First-principles data

formula  symmetry  case  method  remark  result
nitrided SiO2 film on the Si(110) substrate  -  Si atom (bonded to 3 O at 1.60 to 1.62 Å and 1 N at 1.72 Å; 0.9 Å into the amorphous SiO2 from the interface) in a stack  r2SCAN ΔSCF on HSE06 geometries  atoms' shifts narrowly missed their lab check; one small model of the interface; the frozen core made Si's shifts 12% too large in test molecules; includes this model's interface dipole  core-level shift (CLS) of Si 2p from its mean binding energy at interior sites of the silicon layer 3.01 eV
In-Ga-Zn oxide (amorphous, 2:1:1 metal atomic ratio)  -  In atom (bonded to 5 O; 3.47 Å from the defect) at interstitial H (charge -1; as H on metal; nearest metals In at 1.9 Å, In at 1.9 Å, In at 2.9 Å, Zn at 3.3 Å and Ga at 3.4 Å)  DFT (r2SCAN)  such values missed their lab check, which had only other elements; a learned potential made the glass; usually not the lowest form at this charge; the sign means little, as η is near 1  C_Q(¹¹⁵In) -107 MHz; electric field gradient asymmetry parameter 0.96
monoclinic ZrO2  P21/c  Si on Zr's site next to interstitial H, in its lowest form at each charge  hybrid DFT (HSE06)  not checked against measurements  Fermi level above EV at which the stable charge state changes between +1 and -1, for a hydrostatic volume change of -1.5% 3.584 eV; Fermi level above EV at which the stable charge state changes between +1 and -1, for a hydrostatic volume change of +1.5% 3.525 eV; CTL (+1/-1) referenced to the valence band edge, -2% in-plane biaxial strain on (001) 3.831 eV; CTL (+1/-1) referenced to the valence band edge, +2% in-plane biaxial strain on (001) 3.407 eV; thermodynamic transition level ε(+1/-1) relative to the valence band maximum, uniaxial stress along [100] giving -1% strain 3.625 eV; thermodynamic transition level ε(+1/-1) relative to the valence band maximum, uniaxial stress along [100] giving +1% strain 3.463 eV
fluorinated wurtzite ZnO(10-10), with 11.9 F per nm²  -  reaction ZnBr2* → Zn vacancy + ZnBr2(g) at a top Zn atom (originally bonded to 4 F and 1 O), 1.34 nm² cell  r2SCAN+rVV10  not checked against measurements; a state may be metastable; the surface is metastable, as it has a lower form  etch product desorption energy 2.41 eV
CH3N(C)CH(O)CHN(C)CH3 on Co(0001)  -  -  rev-vdW-DF2  -  net adsorbate charge (Bader partitioning of the electron density) -1.39 e; adsorption-induced work function change at a coverage of one adsorbate per 0.85 nm² -1.40 eV; highest-frequency harmonic mode of the adsorbate 3038 1/cm
rock-salt-structured MgO with Mg-site Be substitution (3 in 16 f.u.)  -  SG P1, 1 SQS cell, unstressed, pc axes a ≤ b ≤ c  DFT-LDA  the same calculation in r2SCAN+rVV10 missed its lab check  frequency of the a-polarised soft phonon 348 1/cm; soft phonon frequency for polarization along b 383 1/cm; c-axis soft-mode frequency 448 1/cm; fraction of the a-axis ionic permittivity due to the soft mode 0.06; soft-mode fraction of the ionic dielectric constant along b 0.10; relative contribution of the soft mode to the lattice dielectric constant along c 0.14
SrZn11  I41/amd  DFT-r2SCAN optimised crystal structure  DFT (PBEsol)  -  Fermi velocity averaged over the Fermi surface 8.31 ×10⁵ m/s
Ge  Fd-3m  Se on Ge's site at the extrinsic stacking fault on (111), charge 0  HSE06 on r2SCAN geometries (VASP)  not checked against measurements; the reference site may not be converged  ΔE_seg (site adjacent to the fault plane, nearest position, negative = segregation favored) -0.187 eV
amorphous SiO2 with 4.1 OH per nm²  -  reaction [C4H7O2]* + HfCl4 → Cl* + [C4H7O2]HfCl3 at a full inhibitor layer of butanoic acid (bound by nPrCOOH + OH* → C4H7O2* + H2O; 3.4 per nm²), less one molecule per cell,, 1.45 nm² cell  r2SCAN+rVV10  an unconfirmed saddle; one patch of a glass that a learned potential made; the slab has a lower form  Bader charge of the reacting Si atom at the transition state 3.30 e; Bader charge of the reacting O atom at the transition state -1.28 e; Bader charge of the reacting Hf atom at the transition state 2.56 e; Bader charge of the reacting Cl atom at the transition state -0.68 e
the aqueous oxidation of the Ge-H bond of Ge(SiH3)3-H (a cluster model of SiGe) by H2O2  -  3 further explicit waters, etchant at 1 mol/L, one-step oxidation  ωB97M-V/C-PCM//B3LYP-D4  this method missed its lab check  complexation free energy at 25 °C (reactant complex minus separated reactants) 39.0 kJ mol⁻¹; G(product complex) − G(separated reactants) at 25 °C -322.0 kJ mol⁻¹
gas-phase reaction AlH(CH3)F → Al(CH3)F + H  -  -  a collision-limit estimate on ωB97M(2)//PBE0-D3(BJ) with Lindemann falloff  not checked against measurements  upper bound on the rate constant as log10(k/s⁻¹), 300 °C, 100 Pa N2 -16.0
Ir  Fm-3m  free-standing 1.78 nm thick (111) film, 8 atomic layers, with 7.8 N atoms/nm² adsorbed in an ordered layer on the top face, 300 K, current along [1-21]  PBEsol + non-self-consistent spin-orbit coupling on rescaled r2SCAN geometries  not checked against measurements  ballistic-limit G/W (chemical potential shift Δμ = -0.2 eV) 31.8 G₀/nm; ballistic-limit G/W (chemical potential shift Δμ = -0.1 eV) 32.2 G₀/nm; ballistic-limit G/W (chemical potential shift Δμ = +0.1 eV) 31.6 G₀/nm; ballistic-limit G/W (chemical potential shift Δμ = +0.2 eV) 31.6 G₀/nm
wurtzite GaN with 50% Sc on the cation sublattice  -  (0001) film, εxx = εyy = 0%, single SQS cell (Ga24Sc24N48), lowest unconstrained switching pathway found, 48 f.u. switched  DFT (PBEsol)  not checked against measurements  energy barrier to polarisation reversal, ΔEb 60.3 meV per formula unit
dissociative ionization of gaseous YCl3(AsH3) into YCl2(AsH3) + Cl⁺ + 2 e⁻ by electron impact  -  -  B2GP-PLYP-D3(BJ)//ωB97X-D3(BJ)  not checked against measurements  thermodynamic threshold energy at 0 K 18.62 eV
carbon  Fd-3m  C–C complex (C_i–C_i), charge -1, spin 1/2, about C1 symmetry, nucleus: C with 3 C at 1.28 to 1.38 Å, part of the defect, 2.4 Å from the atom with the most spin  DD-PBE0 on HSE06 geometries  -  ¹³C Fermi contact term a 3.60 MHz; b(¹³C) (where A∥ = a + 2b) 5.05 MHz; spin density integrated over the atom's Voronoi cell 0.036 electrons
aluminum nitride  P63mc  wurtzite, (11-22)[11-2-3] shear, all other stress components relaxed  DFT (PBEsol)  -  shear stress (true) at 1.4% applied shear strain 1.75 GPa; shear stress (true) at 3.5% applied shear strain 4.26 GPa; shear stress (true) at 7% applied shear strain 8.01 GPa; shear stress (true) at 10.5% applied shear strain 10.8 GPa; shear stress (true) at 12.2% applied shear strain 11.5 GPa; shear stress (true) at 14% applied shear strain 11.7 GPa
reaction GaHBr(g) + e⁻ → GaBr(g) + H⁻(g)  -  -  PBE0-D3(BJ)//ωB97X-D3(BJ)  not checked against measurements  thermodynamic threshold energy at 0 K 0.41 eV
reaction Ni(iPr-amd)2(g) + SiH2Cl2(g) → NiSi(s) + 2 CH3CH(CH3)NCCH2(g) + 2 CH3CN(g) + C2H2(g) + 4 H2(g) + 2 HCl(g)  -  iPr-amd: N,N'-diisopropylacetamidinate  optB88-vdW//rev-vdW-DF2  this method missed its lab check, putting depositions too far uphill  reaction energy from total electronic energies 9.12 eV; free energy change of the reaction at 200 °C, 1 bar of each gas 1.30 eV; free energy change of the reaction at 300 °C, 1 bar of each gas -0.06 eV; free energy change of the reaction at 400 °C, 1 bar of each gas -1.42 eV
Al + Pt system (two neutral atoms in free space)  -  lowest electronic state found, head-on collision, vs. center-of-mass energy  scalar-relativistic Hartree-Fock  not checked against measurements  distance of closest approach at 300 eV 0.798 Å; distance of closest approach at 1000 eV 0.564 Å; distance of closest approach at 3000 eV 0.393 Å
amorphous InGaZnO4  -  O atom (bonded to 1 In, 1 Ga and 1 Zn; to 1 In, 1 Ga and 2 Zn without the defect; 2.49 Å from the defect) at an O vacancy (charge 0; the missing O was bonded to 2 Ga and 1 Zn; nearest metals In at 2.1 Å, Zn at 2.1 Å, Ga at 2.2 Å, Ga at 2.9 Å and In at 3.2 Å)  DFT (r2SCAN)  such values missed their lab check; a learned potential made the glass  ¹⁷O quadrupolar coupling constant C_Q 4.08 MHz; electric field gradient asymmetry parameter 0.67
Sn + Tl system (two neutral atoms in free space)  -  lowest electronic state found, relative to the separated-atom limit  scalar-relativistic r2SCAN  not checked against measurements  potential energy of interaction with the atoms 0.9 Å apart 543.8 eV; potential energy of interaction with the atoms 1 Å apart 347.3 eV; potential energy of interaction with the atoms 1.1 Å apart 224.0 eV
Mg + In system (two neutral atoms in free space)  -  lowest electronic state found, head-on collision, vs. center-of-mass energy  scalar-relativistic LDA  not checked against measurements  distance of closest approach at 1000 eV 0.519 Å; distance of closest approach at 3000 eV 0.3491 Å
hexagonal wurtzite AlN(0001) slab between the O-terminated (101) surfaces of two RuO2 electrodes shorted together  -  film thickness 8 cation planes, misfit strain taken up by rutile RuO2, no domain walls  r2SCAN+rVV10  not checked against measurements; an electrode reconstructed; an interface reacted  polarisation perpendicular to the film for its central atomic structure at E = 0, relative to the h-BN-like layered phase 131.0 μC cm⁻²; electric displacement field (D) at the film midplane 127.6 μC cm⁻²; perpendicular strain ε⊥ at the centre of the film, measured from bulk with the same in-plane lattice -0.4 %
polar o-phase (Pca21) HfO2 (011) film with 8 layers of metal ions and vacuum on both sides  -  polar axis ∥ c, 1 O_ads (peroxide)/37 Å² on each face  r2SCAN+rVV10  not checked against measurements; it may have no barrier to the lower form; only metastable  cation sublattice layer spacing L1–L2 (L1 at the positive face of the polarization P) 1.303 Å; cation sublattice layer spacing L2–L3 (L1 at the positive face of the polarization P) 2.053 Å; cation sublattice layer spacing L3–L4 (L1 at the positive face of the polarization P) 1.716 Å; cation sublattice layer spacing L4–L5 (L1 at the positive face of the polarization P) 1.852 Å; cation sublattice layer spacing L5–L6 (L1 at the positive face of the polarization P) 1.686 Å; cation sublattice layer spacing L6–L7 (L1 at the positive face of the polarization P) 2.210 Å
Zn-doped wurtzite Al0.67Sc0.33N with 12.5% cation substitution and compensating N vacancies on 4.17% of N sites  -  stress-free, Al26Sc16Zn6N46 SQS supercell, one configuration  r2SCAN+rVV10  -  effective coordination number of nitrogen 3.8; mean bond length of nitrogen atoms 1.952 Å
titanium nitride  Fm-3m  one F atom captured by the Ti monovacancy  r2SCAN+rVV10 on rescaled r2SCAN geometries  not checked against measurements  base-10 logarithm of the number of vacancies per host atom needed to bind half of the fluorine atoms at 100 °C -28.6; base-10 logarithm of the number of vacancies per host atom needed to bind half of the fluorine atoms at 400 °C -16.4; base-10 logarithm of the number of vacancies per host atom needed to bind half of the fluorine atoms at 800 °C -10.8
In-Ga-Zn oxide (amorphous, 2:2:1 metal atomic ratio)  -  O atom (bonded to 4 In; 3.46 Å from the defect) at interstitial H (charge -1; as a hydroxyl; nearest metals Ga at 2.7 Å, In at 2.7 Å, In at 2.8 Å, In at 2.9 Å and In at 3.1 Å)  DFT (r2SCAN)  such values missed their lab check; a learned potential made the glass; metals trap two of the electrons, and in HSE06 such forms are almost never as stable as charge +1  ¹⁷O quadrupolar coupling constant C_Q 2.86 MHz; electric field gradient asymmetry parameter 0.58
bare α-Al2O3 (0001) substrate  -  surface Al atom (bonded to 3 O, and to Cl of the adsorbate; 0.4 Å above the adsorbate-free surface's top heavy atom; one of 2 alike) beside the adsorbed product of the step HfCl4 → HfCl3* + Cl*, surface coverage 0.73 nm⁻²  HSE06 ΔSCF on r2SCAN+rVV10 geometries  its lab check passed, but had no case like this; its calibration, in a metal, may not carry over; the product may have lower forms  Al 2p3/2 core ionization energy (relative to the vacuum level of the surface with no adsorbate, calibrated using one experimental peak) 78.66 eV
gaseous YF3  -  name: yttrium trifluoride  binary-encounter-Bethe (BEB) theory on Hartree-Fock orbitals with an ωB97M-V threshold  not checked against measurements; Hartree-Fock's electronic state may differ from DFT's  total electron ionization cross section at 200 eV 6.06 Å²; total electron ionization cross section at 500 eV 4.01 Å²; total electron ionization cross section at 1000 eV 2.55 Å²
Ni-doped polar orthorhombic ZrO2 (Pca2₁) with Ni on 6.25% of cation sites and charge-compensating vacancies on 3.12% of O sites  -  stress-free, Zr30Ni2O62 SQS supercell, one configuration  DFT (r2SCAN)  not checked against measurements  ε∞ (mean) 4.98
clean ruthenium (0001) surface  -  reaction Hf(NMe2)4 → Hf(NMe2)3* + NMe2* (Hf(NMe2)4 = tetrakis(dimethylamido)hafnium) at a full inhibitor layer of isopropanol (bound by iPrOH → C3H7O* + ½ H2; 3.8 per nm²), less one molecule per cell,, 1.57 nm² slab cell, gas phase at 10 Pa  transition-state theory on rev-vdW-DF2//r2SCAN+rVV10  not checked against measurements; no saddle was found; the inhibitors move aside, over an unknown barrier; the product can fall back, so it assumes a further step that takes 1 s; the products lie above the transition state; with estimated vibrations  base-10 logarithm of the per-site net rate in s⁻¹ at 150 °C, assuming no competing reactions -24.4; base-10 logarithm of the per-site net rate in s⁻¹ at 250 °C, assuming no competing reactions -23.6; base-10 logarithm of the per-site net rate in s⁻¹ at 350 °C, assuming no competing reactions -23.0
Sn in place of one Si atom 0.4 Å below the Si-terminated TaSi2(10-12) surface  -  -  rev-vdW-DF2  this method missed its lab check on pure metals  E_sub (Sn replacing Si, solid α-Sn and solid Si references) -0.26 eV; energy of the impurity at this site relative to the same kind of site 4.2 Å deep (negative means more stable here) -1.92 eV